When a C atom (in C3H7Cl2Si; bonded to 3 H and C) of reacted Si(nPr)Cl3 (split into C3H7Cl2Si (on Ru) and Cl (on Ru)) on bare Ru(0001) surface (at a coverage of 0.99/nm²) is calculated with r²SCAN ΔSCF on r²SCAN+rVV10 geometries (remark: not checked against measurements; other products may be lower), the initial-state part of the C 1s shift (relative to C bonded to 3 H and C in gaseous Si(nPr)Cl3, after adding the adsorbate-free surface's work function) is 0.38 eV. We ran r²SCAN ΔSCF on r²SCAN+rVV10 geometries on a C atom (bonded to 3 H and N; C-N 1.45 Å) of intact adsorbed HfCp(NMe2)3 on p(2×1)-O/Mo(110) (0.5 ML, threefold hollow) (at a coverage of 0.89/nm²) (remark: not checked against measurements; at best metastable, as a reacted form is lower) and found that its initial-state part of the C 1s shift (relative to C bonded to 3 H and N in gaseous HfCp(NMe2)3, after adding the adsorbate-free surface's work function) is 1.08 eV. We ran r²SCAN ΔSCF on r²SCAN+rVV10 geometries on a C atom (bonded to H and 2 N; one of 2 alike) of intact adsorbed 1,2,4-triazole on a-Al₂O₃ functionalized with OH at 7.2 groups/nm² (at a coverage of 0.90/nm²) (remark: not checked against measurements; one small patch, and a learned potential made the glass; the surface is metastable, as it has a lower form) and found that its initial-state part of the C 1s shift (relative to C bonded to H and 2 N in gaseous triazole, 1.32 and 1.36 Å from its heavy neighbours) is 1.04 eV.